crystal & case & functional & Mo displacement from the ideal lattice site [Å] \\
\hline
wurtzite zinc oxide & Mo substituting for Zn (MoZn), q = +3, 1 unpaired spin & DFT-r2SCAN & 0.27 \\